DFT results

RPA@r2SCAN gives Ag3Cu (space group I4/mmm) a formation enthalpy of 0.06 eV atom⁻¹.